DFT results

* Sc4PdNi2Zn [R-3m, rhombohedral]: hybrid DFT (HSE06) DOS near E_F (about ±0.2 eV) 0.585 states/eV per atom
* Ti2Mo3 [R-3m]: BEEF-vdW DOS near E_F (about ±0.2 eV) 0.991 states/eV per atom
* MgZrPdCu [F-43m, cubic], (110) surface plane, 6.8 Å thin film: DFT (LDA) (remark: doubtful) DOS near E_F (about ±0.2 eV) 0.659 states/eV per atom
* ZrTa2WC4 [I-4m2, tetragonal], (100) surface plane, 11.2 Å thin film: DFT (PBEsol) DOS near E_F (about ±0.2 eV) 0.324 states/eV per atom
* AgCrTe2 [R-3m], (11-20) surface, 5.9 Å film: DFT (r2SCAN) DOS near E_F (about ±0.2 eV) 0.235 states/eV per atom, spin polarization near E_F 97.59 %, largest local spin magnetic moment μ_spin 3.570 μB
* Mg4La2PtCu [Amm2, orthorhombic], (010) surface plane, 10.8 Å thin film: optB86b-vdW DOS near E_F (about ±0.2 eV) 0.732 states/eV per atom
* Fe2Ni3Cu [P4/mmm, tetragonal], (110) surface plane, 10.5 Å thin film: DFT (r2SCAN) DOS near E_F (about ±0.2 eV) 0.732 states/eV per atom, spin polarization near E_F -60.42 %, largest local spin magnetic moment μ_spin 3.274 μB
* TaSn3S4Se4 [Pm, monoclinic], 2D slab, 2L: r²SCAN+D3(BJ) (remark: doubtful) DOS near E_F (about ±0.2 eV) 0.221 states/eV per atom
* Zr2C [R-3m]: WC DOS near E_F (about ±0.2 eV) 0.553 states/eV per atom, average electron speed at the Fermi level 3.783 10⁵ m/s
* orthorhombic IrSi, (110) surface plane, 5.6 Å thin film: hybrid DFT (HSE06) DOS near E_F (about ±0.2 eV) 0.415 states/eV per atom
* TaCo2Al5 [I4/mmm], (100) surface, 7.8 Å film: DFT (PBEsol) DOS near E_F (about ±0.2 eV) 0.821 states/eV per atom
* Ba2AgO4 [I4/mmm, tetragonal]: DFT (PBEsol) DOS near E_F (about ±0.2 eV) 0.231 states/eV per atom, Voigt–Reuss–Hill shear modulus 49.81 GPa, Young's modulus (Voigt–Reuss–Hill average) 128.7 GPa, C11 193.6 GPa, C12 51.75 GPa, C13 59.68 GPa
* WPd3Cu2 [P4/mmm, tetragonal], (110) surface plane, 5.9 Å thin film: GAM DOS near E_F (about ±0.2 eV) 0.620 states/eV per atom
* MgPtIn, slab model of the (100) surface, ≈14 Å thick, In → Sn substitution at the outermost In sites: BEEF-vdW DOS near E_F (about ±0.2 eV) 0.396 states/eV per atom
* Y2PdGa2 [C2/m, monoclinic], (010) surface plane, 8.6 Å thin film: BEEF-vdW DOS near E_F (about ±0.2 eV) 0.852 states/eV per atom
* BaSr4Ca [P4/mmm]: mBEEF DOS near E_F (about ±0.2 eV) 1.209 states/eV per atom